DFT results

PBE0-D3(BJ) on r²SCAN+rVV10 geometries run on amorphous La2Si2O7, reaction La-O + NH3 → La-NH2 + H-O of one molecule with one La-O bond, at one 2.43 Å bond picked as typical, with the attacked La bonded to 8 O, and the leaving O to 1 Si and 2 La at angles of 108° and 157° to the bond (remark: the same calculation in r2SCAN+rVV10 missed its lab check on reaction energies; a learned potential made the glass; other bonds change too; the search is unsure in glasses with a metal; includes a lasting rearrangement of the glass) finished: reaction energy ΔE referenced to the isolated molecule and the bare glass, negative if favorable = 0.98 eV
r²SCAN on r²SCAN+rVV10 geometries run on non-crystalline CaMgSi2O6, reaction Mg-O + HF → Mg-F + H-O of one molecule with one Mg-O bond, at one 1.92 Å bond picked for a low transition state, with the attacked Mg bonded to 5 O, and the leaving O to 1 Si, 1 Mg and 1 Ca at angles of 119° and 131° to the bond (remark: the same calculation in r2SCAN+rVV10 missed its lab check on reaction energies; a learned potential made the glass; other bonds change too; the search is unsure in glasses with a metal; the molecule falls apart with no barrier; the attacked bond doesn't fully break) finished: reaction energy ΔE referenced to the isolated molecule and the bare glass, negative if favorable = -1.40 eV
RPBE//rev-vdW-DF2 run on dissociation of adsorbed Ir(CO) into Ir* and CO* on Ir(100) (remark: this method puts whole depositions too far uphill) finished: surface reaction energy ΔE, each adsorbate in its own cell = 0.03 eV
r²SCAN+rVV10//rev-vdW-DF2 run on dissociation of adsorbed CH3NC(CH3)NCH2 into adsorbed CH3NC(CH3)NCH and H on the Co/Si-terminated CoSi2(110) surface (remark: not checked against measurements) finished: surface reaction energy ΔE, each adsorbate in its own cell = 0.47 eV